DFT results

Compound & System & Functional & Remark & Activation barrier with respect to the separately adsorbed reactants [eV] \\
\hline
surface reaction CH$_2$CHCCH$_2$O* + O* ⟶ CHCHCCH$_2$O* + OH* on the Ru(10$\bar{1}$1) slab & - & rev-vdW-DF2 & this method missed its lab check & 1.24 \\
surface reaction HCOOH* + F* ⟶ HCOO* + HF* on the Mo(110) slab & - & optB88-vdW//rev-vdW-DF2 & the same calculation in rev-vdW-DF2 missed its lab check; the top lies below the separated reactants or products & 0.40 \\
surface reaction CH$_3$C(O)NCH$_2$* + O* ⟶ CH$_3$C(O)NCH* + OH* on the Rh(111) slab & - & optB88-vdW//rev-vdW-DF2 & the same calculation in rev-vdW-DF2 missed its lab check & 1.54 \\
reaction Ir(hfac)* + O* → Ir(CF3C(O)CC(CF3)O)* + OH* on Ir(211) & hfac: hexafluoroacetylacetonate & r2SCAN+rVV10//rev-vdW-DF2 & the same calculation in rev-vdW-DF2 missed its lab check & 1.60 \\